Computed values

The (111) surface of Rb2TiBr6 in Fm-3m (ending in RbBr3 over Ti, from the bulk band edges) was studied in r2SCAN+rVV10, where its VBM depth below vacuum equals 6.3 eV.